Calculated properties

[mBEEF] TiCuAgF₈ (space group P3m1, trigonal): N(E) within ~0.4 eV of EF = 0.112 states/eV per atom, spin polarisation in the vicinity of the Fermi level = -46.41 %, largest single-site spin moment (m_max) = 0.815 μ_B
[DFT (r2SCAN)] Mg₃TaPd₄ (110) surface (space group P4/mmm, tetragonal), 8.3 Å film: N(E) within ~0.2 eV of EF = 0.560 states/eV per atom
[DFT (LDA)] A15 V₃Co, Pt_Co center, 1 in 8 (remark: doubtful: it includes the strain energy of another functional's geometry): ΔE_sub = -0.73 eV
[ωB97X] CsLi₂BiBr₆ (space group R-3, rhombohedral), Ti_Bi center, 1 in 4 (remark: doubtful): calculated largest gap near EF = 8.300 eV